Compound, Theory, Remark, Result
H-elimination step cyclo[CH2CH2CH2CH2CH2CH2CHCH]* → cyclo[CH2CH2CH2CHCH2CH2CHCH]* + H* on an Ir(111) slab, harmonic transition-state theory on r²SCAN+rVV10//rev-vdW-DF2, the same calculation in rev-vdW-DF2 missed its lab check on barriers, "log10 of the rate constant of the forward reaction in s⁻¹ at 200 °C 5.3; log10 of the rate constant of the forward reaction in s⁻¹ at 300 °C 6.5; log10 of the rate constant of the forward reaction in s⁻¹ at 400 °C 7.3; log10 of the reverse rate coefficient in s⁻¹ per surface site at 300 °C, for unit coverages of the reacting species 4.3; log10 of the reactive sticking probability at 300 °C 0.0"
C2H5* dissociation into CH3* and CH2* on Ru(10-15), harmonic transition-state theory on rev-vdW-DF2, this method missed its lab check on barriers, "log10 of the rate constant of the forward reaction in s⁻¹ at 200 °C 3.5; log10 of the rate constant of the forward reaction in s⁻¹ at 300 °C 5.3; log10 of the rate constant of the forward reaction in s⁻¹ at 400 °C 6.6; log10 of the reverse rate coefficient in s⁻¹ per surface site at 300 °C, for unit coverages of the reacting species 1.5"
the reaction Mo(N(CH3)2)* → Mo(CH3NCH2)* + H* on Mo(111), harmonic transition-state theory on r²SCAN+rVV10//rev-vdW-DF2, "the same calculation in rev-vdW-DF2 missed its lab check on barriers; the barrier may be too low, as DFT didn't follow the whole path", "log10 of the rate constant of the forward reaction in s⁻¹ at 200 °C 8.2; log10 of the rate constant of the forward reaction in s⁻¹ at 300 °C 9.0; log10 of the rate constant of the forward reaction in s⁻¹ at 400 °C 9.6; log10 of the reverse rate coefficient in s⁻¹ per surface site at 300 °C, for unit coverages of the reacting species 6.9"
SiClCH3* → CH3* + SiCl* on the Si-terminated (10-11) surface of hexagonal MoSi2, harmonic transition-state theory on rev-vdW-DF2, this method missed its lab check on barriers, "log10 of the rate constant of the forward reaction in s⁻¹ at 200 °C 0.4; log10 of the rate constant of the forward reaction in s⁻¹ at 300 °C 2.5; log10 of the rate constant of the forward reaction in s⁻¹ at 400 °C 4.0; log10 of the reverse rate coefficient in s⁻¹ per surface site at 300 °C, for unit coverages of the reacting species 0.9"
Rh(C2H5)(CO)2* dissociation into Rh(CO)2* and C2H5* on Rh(111), harmonic transition-state theory on optB88-vdW//rev-vdW-DF2, the same calculation in rev-vdW-DF2 missed its lab check on barriers, "log10 of the rate constant of the forward reaction in s⁻¹ at 200 °C 8.1; log10 of the rate constant of the forward reaction in s⁻¹ at 300 °C 8.8; log10 of the rate constant of the forward reaction in s⁻¹ at 400 °C 9.4; log10 of the reverse rate coefficient in s⁻¹ per surface site at 300 °C, for unit coverages of the reacting species 8.9"
the reaction Ti(NH2)Br2* + H* → Ti(NH2)Br* + HBr* on N/Ti-terminated TiN(100), harmonic transition-state theory on rev-vdW-DF2, "this method missed its lab check on barriers; the saddle is only one stage's, and another may be higher; freeing the products takes more than this barrier; DFT didn't follow the whole path; a reactant or product has no intact minimum", base-10 logarithm of the per-site forward rate constant in s⁻¹ at 200 °C and unit coverages -7.6; base-10 logarithm of the per-site forward rate constant in s⁻¹ at 300 °C and unit coverages -4.0; base-10 logarithm of the per-site forward rate constant in s⁻¹ at 400 °C and unit coverages -1.5
"TiCl4* dissociation to TiCl3* + Cl* on the (110) face of the γ phase of TiAl, Al-terminated", harmonic transition-state theory on rev-vdW-DF2, this method missed its lab check on barriers, "log10 of the rate constant of the forward reaction in s⁻¹ at 200 °C 7.4; log10 of the rate constant of the forward reaction in s⁻¹ at 300 °C 8.4; log10 of the rate constant of the forward reaction in s⁻¹ at 400 °C 9.2; log10 of the reverse rate coefficient in s⁻¹ per surface site at 300 °C, for unit coverages of the reacting species 11.5; log10 of the reactive sticking probability at 300 °C 0.0"
the reaction SiH2N(CH3)2* → SiHN(CH3)2* + H* on Si-terminated C49-TiSi2(021) (axes a < c < b), harmonic transition-state theory on RPBE//rev-vdW-DF2, -, "log10 of the rate constant of the forward reaction in s⁻¹ at 200 °C 11.6; log10 of the rate constant of the forward reaction in s⁻¹ at 300 °C 11.9; log10 of the rate constant of the forward reaction in s⁻¹ at 400 °C 12.1; log10 of the reverse rate coefficient in s⁻¹ per surface site at 300 °C, for unit coverages of the reacting species 6.4"